single Sb adatom at a densely packed step edge of Cu(100) by r²SCAN+rVV10 -> nearest-neighbor Cu distance at the step foot 2.59 Å, net Bader charge at the bottom of the step -0.03 e, Hirshfeld local magnetic moment magnitude at the bottom of the step 0.00 μ_B